First-principles data

| formula | space group | theory | highest Γ-point phonon frequency without LO–TO splitting [cm^-1] | position of the strongest Raman peak [cm^-1] | Raman scattering efficiency of the strongest peak above 50 cm⁻¹ [10⁻⁹ per cm and steradian] | Raman efficiency summed over all non-longitudinal modes above 50 cm⁻¹ [10⁻⁹ per cm and steradian] | area fraction of the most intense Raman band among all bands above 50 cm⁻¹ (excluding longitudinal modes) [%] |
|---|---|---|---|---|---|---|---|
| orthorhombic KOCN | No. 57 | r²SCAN | 2225 | 146 | 86.7 | 363.3 | 24 |